Within r2SCAN meta-GGA, BaRhIn4 (Pmma, #51) is found to have a modulus of rigidity of 29 GPa and a Young modulus of 74 GPa.
ScIr3B (Pm-3m) was studied in r2SCAN meta-GGA, where its modulus of rigidity equals 131 GPa and its Young modulus equals 337 GPa.
Zr3Co8Cu (R3m, #160) was studied in r2SCAN meta-GGA, where its modulus of rigidity equals 38 GPa and its Young modulus equals 106 GPa.
Within r2SCAN+rVV10, CuHg2AlS4 (I-4, #82) is found to have a modulus of rigidity of 23 GPa and a Young modulus of 62 GPa.
Within r2SCAN+rVV10, ScPt2In2 (Pmmn, #59) is found to have a modulus of rigidity of 38 GPa and a Young modulus of 105 GPa.
Within r2SCAN meta-GGA, Lu6Te2S (P2_1/c, #14) is found to have a modulus of rigidity of 31 GPa and a Young modulus of 79 GPa.
Within r2SCAN meta-GGA, ZrV3O9 (C2/c, #15) is found to have a modulus of rigidity of 25 GPa and a Young modulus of 62 GPa.
Within r2SCAN meta-GGA, Sc4ZrN5 (Immm) is found to have a modulus of rigidity of 174 GPa and a Young modulus of 414 GPa.